formula & symmetry & system & method & remark & result \\
\hline
LaCo$_{2}$Ga intermetallic & P6$_{3}$/mmc, No. 194 & using the LaPd$_{2}$Ga cell parameters & PBEsol & doubtful & density of electronic states g(E) within roughly 0.2 eV on either side of the Fermi level 1.062 states/eV per atom \\
V$_{6}$Ni$_{3}$Pt intermetallic & Amm2, No. 38 & under an applied pressure of 12 GPa & PBEsol & - & density of electronic states g(E) within roughly 0.2 eV on either side of the Fermi level 0.921 states/eV per atom \\
cubic Laves phase UIr$_{2}$ & - & - & HSE03 & - & density of electronic states g(E) within roughly 0.2 eV on either side of the Fermi level 0.884 states/eV per atom; spin polarisation in the vicinity of the Fermi level 1.45 %; maximum local spin moment 1.831 μB \\
Zr$_{3}$S$_{2}$Te$_{4}$ & P3m1, No. 156 & - & rev-vdW-DF2 & - & density of electronic states g(E) within roughly 0.2 eV on either side of the Fermi level 0.275 states/eV per atom \\
Hf$_{2}$Pt$_{2}$Co$_{2}$ZnGa & P$\bar{4}$m2, No. 115 & +2.25% strain along [110], no Poisson relaxation & TM & - & density of electronic states g(E) within roughly 0.2 eV on either side of the Fermi level 0.279 states/eV per atom; spin polarisation in the vicinity of the Fermi level 77.10 %; maximum local spin moment 1.393 μB \\
SrCu & R-3m & -0.75% biaxial strain in the (0001) plane & SCAN+rVV10 & - & density of electronic states g(E) within roughly 0.2 eV on either side of the Fermi level 0.537 states/eV per atom; ⟨v$_{F}$⟩ 5.271 10⁵ m/s \\
Fe$_{4}$Co$_{3}$Pt intermetallic & I4/mmm, No. 139 & - & PBEsol & - & density of electronic states g(E) within roughly 0.2 eV on either side of the Fermi level 0.847 states/eV per atom; spin polarisation in the vicinity of the Fermi level -63.48 %; maximum local spin moment 2.717 μB \\
yttrium copper oxide YCuO$_{3}$ & Pm$\bar{3}$m, No. 221 & using the LaCuO$_{3}$ cell parameters & PBEsol & - & density of electronic states g(E) within roughly 0.2 eV on either side of the Fermi level 0.219 states/eV per atom \\
Te3As4 & R-3m & +1.2% biaxial strain in the (0001) plane & rev-vdW-DF2 & - & density of electronic states g(E) within roughly 0.2 eV on either side of the Fermi level 0.089 states/eV per atom; strain energy per atom 2.149 meV per atom; ⟨σ$_{∥}$⟩ (tension positive) 1.110 GPa \\
iron cobalt nickel boride FeCoNi$_{2}$B$_{4}$ & Pm, No. 6 & -1.5% axial strain in the [100] direction & PBEsol & - & density of electronic states g(E) within roughly 0.2 eV on either side of the Fermi level 0.412 states/eV per atom; strain energy per atom 2.117 meV per atom; uniaxial normal stress (compression negative) -5.985 GPa \\
niobium selenide Nb$_{2}$Se$_{3}$ & P2$_{1}$/m, No. 11 & +3.6% (100) biaxial strain, out-of-plane dimension fixed & HSE06 & - & density of electronic states g(E) within roughly 0.2 eV on either side of the Fermi level 0.400 states/eV per atom; strain energy per atom 30.16 meV per atom; ⟨σ$_{∥}$⟩ (tension positive) 5.715 GPa \\
FePt$_{8}$ intermetallic & I4/mmm, No. 139 & - & r2SCAN & - & density of electronic states g(E) within roughly 0.2 eV on either side of the Fermi level 0.847 states/eV per atom; spin polarisation in the vicinity of the Fermi level -0.52 %; maximum local spin moment 3.534 μB \\
zirconium ruthenium germanide Zr$_{2}$RuGe$_{2}$ & P4/mbm, No. 127 & +0.5% axial strain in the [110] direction & HSE06 & - & density of electronic states g(E) within roughly 0.2 eV on either side of the Fermi level 0.237 states/eV per atom; strain energy per atom 0.376 meV per atom; uniaxial normal stress (compression negative) 1.406 GPa \\
platinum copper germanide Pt$_{3}$CuGe$_{6}$ & R$\bar{3}$m, No. 166 & +3% axial strain in the [0001] direction & r2SCAN & - & density of electronic states g(E) within roughly 0.2 eV on either side of the Fermi level 0.329 states/eV per atom; strain energy per atom 7.586 meV per atom; uniaxial normal stress (compression negative) 4.498 GPa \\
Ga$_{4}$AsBi$_{3}$ & R3m, No. 160 & - & optB88-vdW & - & density of electronic states g(E) within roughly 0.2 eV on either side of the Fermi level 0.103 states/eV per atom \\
scandium carbide ScC$_{2}$ & C2/m, No. 12 & - & HSE06 & - & density of electronic states g(E) within roughly 0.2 eV on either side of the Fermi level 0.062 states/eV per atom \\